DFT results

monoclinic Sn2PbGeSe2Te2 (space group #6) | rVV10 (remark: doubtful: the cell and its end members may not have kept one structure) | ΔH_mix relative to SnGeSeTe (P21/m) and SnPbSeTe (P21/m) 19.14 meV atom⁻¹